Crystal, Space group, Theory, Result
Ba2CoMoO6, Fm-3m, HSE06 hybrid DFT, theoretical energy gap 2.77 eV
In3Ga11, "Immm, no. 71", r2SCAN meta-GGA, average Bader volume per In atom 23.4 Å3; average Bader volume per Ga atom 19.2 Å3
RbNa2B6O10Br, Pnma, r2SCAN meta-GGA, Rb 4p orbital occupancy per atom 6.0; VBM-referenced center of mass of the occupied Rb 4p partial DOS -8.68 eV; B 2p orbital occupancy per atom 1.1; VBM-referenced center of mass of the occupied B 2p partial DOS -5.28 eV; O 2p orbital occupancy per atom 4.9; VBM-referenced center of mass of the occupied O 2p partial DOS -3.18 eV
brannerite-type magnesium metavanadate, -, r2SCAN meta-GGA, C46 -2.6 GPa
Ba2Pt6GaSn, "C2/m, no. 12", r2SCAN meta-GGA, Ga 4p orbital occupancy per atom 2.4; occupied Ga 4p band center relative to the Fermi level -3.31 eV; Sn 5s orbital occupancy per atom 1.4; occupied Sn 5s band center relative to the Fermi level -8.22 eV; Sn 5p orbital occupancy per atom 2.9; occupied Sn 5p band center relative to the Fermi level -3.55 eV
RhIrPt2, "P4mm, no. 99", r2SCAN meta-GGA, V/N 14.6 Å³/atom
Cs2PaF7, "C2/c, no. 15", HSE06 hybrid DFT, theoretical energy gap 6.28 eV
Eu(NH3)2Br2, "C2/m, no. 12", r²SCAN+rVV10, abs(CQ) for N 3.51 MHz; highest nuclear quadrupole resonance frequency of nitrogen 2.66 MHz; principal component of the electric field gradient at the bromine site -4.58 ×10²¹ V/m²; EFG asymmetry parameter η at the Br site 0.39; abs(CQ) for Br 34.2 MHz; highest nuclear quadrupole resonance frequency of bromine 17.5 MHz
BaBe2VF8, R-3, r²SCAN+U, magnetic polarization J 0.24 T
LaYAu, "Amm2, no. 38", r2SCAN meta-GGA, "CIELAB lightness L* 80; CIE a* 0.00; CIELAB b* (+ yellow, − blue) 5; CIELAB chroma C* 5"
Na3Sr2UO6, "C2/m, no. 12", r²SCAN+U, V/N 15.3 Å³/atom
SrYNpO6, "P-31c, no. 163", r²SCAN + SOC, spin splitting of the valence band 0.00 meV; spin-splitting coefficient αVB 0.00 eV Å; spin-orbit-induced spin splitting in the conduction band 0.00 meV; spin-splitting coefficient α for conduction electrons 0.00 eV Å